* hexagonal N5Nb4V (P-6m2): mBEEF formation energy -1.18 eV/atom
* tetragonal Lu3Ni2O6 (I4/mmm): vdW-DF-cx (remark: doubtful: it includes the strain energy of another functional's geometry) formation energy -2.67 eV/atom
* trigonal AuNiSbSn (P3m1): MACE-MPA-0 (machine-learned potential) formation energy -0.21 eV/atom
* trigonal AsO6PSn (P312): DFT (r2SCAN) formation energy -1.58 eV/atom
* cubic AlCuGa (F-43m): DFT-PBEsol formation energy -0.16 eV/atom
* trigonal CoIn2Ni2 (P3m1): optPBE-vdW formation energy 0.09 eV/atom
* tetragonal Al2CdZn2 (I4/mmm): r2SCAN+SOC formation energy 0.12 eV/atom
* hexagonal In3Ir2Ta3 (P-62m): DFT-PBEsol formation energy -0.21 eV/atom
* tetragonal BrCl3Li2Na2 (P4/mmm): DFT-PBEsol formation energy -1.78 eV/atom
* monoclinic CoIr2Ni (C2/m): SevenNet-l3i5 (machine-learned potential) formation energy 0.07 eV/atom
* cubic Rb3SbSe4 (I-43m): vdW-DF2 formation energy -1.01 eV/atom
* Pd2AuZn6 (P-62m): DFT-PBEsol formation energy -0.29 eV/atom
* monoclinic Mg4S2SeTe (Cm): MACE-MPA-0 (machine-learned potential) formation energy -1.22 eV/atom
* HfNbCN (P-6m2): PET-MAD-S 1.6 (machine-learned potential) formation energy -1.24 eV/atom
* tetragonal GeInPt6 (I-42m): DFT (LDA) (remark: doubtful: it includes the strain energy of another functional's geometry) formation energy -0.34 eV/atom
* hexagonal C2SbSiTa4 (P-6m2): rSCAN (remark: doubtful: it includes the strain energy of another functional's geometry) formation energy -0.49 eV/atom